compound & case & theory & remark & minimum Ga(molecule)–O(surface) distance [angstrom] & minimum Cl(molecule)–Hf(surface) distance [angstrom] & minimum Cl(molecule)–H(surface) distance [angstrom] & maximum relative elongation of the molecule's Ga–Cl bonds on adsorption [%] & Bader net charge of the adsorbate [e] \\
\hline
amorphous HfO2 with 6.7 OH per nm² & GaCl3 adsorbed, 1.19 nm² cell & r2SCAN+rVV10 & includes a surface proton's move; one patch of a glass that a learned potential made & 1.84 & 3.04 & 2.13 & 5 & -0.15 \\